Computed values

Formula & System & Method & Remark & Result \\
\hline
isolated slab with 6 metal-atom layers built from bulk P21/c HfO₂ in the (001) orientation & 1-by-2 cell, both faces clean & r²SCAN+rVV10 & not checked against measurements; the k-mesh can miss a band edge & average ionization potential of the two surfaces 8.02 eV; EA (average of both surfaces) 3.37 eV; calculated band gap E_g (counting any surface states) 4.65 eV \\
isolated slab with 3 metal-atom layers built from bulk ferroelectric Pca21 ZrO₂ in the (010) orientation & c as the polar axis, unpassivated & HSE06 on r²SCAN+rVV10 geometries & this method missed its lab check; it may have no barrier to the lower form; only metastable; the k-mesh can miss a band edge & IP (bulk VBM, higher-vacuum-level side) 8.58 eV; bulk-referenced IP of the surface with the lower vacuum energy 8.23 eV \\
isolated slab with 6 metal-atom layers built from bulk P21/c Hf₀.₅Zr₀.₅O₂ in the (001) orientation & Hf/Zr/Hf/Zr plane sequence, 1 O replaced per side per 27 Å² cell, with 2 Cl for every O removed & one-shot HSE06 on r²SCAN+rVV10 orbitals and geometries & this method missed its lab check; the k-mesh can miss a band edge & IP (bulk VBM, higher-vacuum-level side) 9.33 eV; bulk-referenced IP of the surface with the lower vacuum energy 8.92 eV \\